First-principles data

* oxygen interstitial (O_i) in amorphous InGaZnO$_4$, at a site where it rests at charge 0 as a peroxide ion, with O bonded to Ga at 1.86 Å, Ga at 2.25 Å, and O bonded to Zn at 1.92 Å: r²SCAN (remark: a learned potential made the glass; not checked against measurements, and a related check on crystals missed; a single hole may be bound too weakly; one site in one model; includes a lasting rearrangement of the glass) E$_c$ − ε(0/-) 1.25 eV, E$_c$ − ε(-/2-) 0.91 eV, ε(0/-) − E$_v$ 0.11 eV, ε(-/2-) − E$_v$ 0.45 eV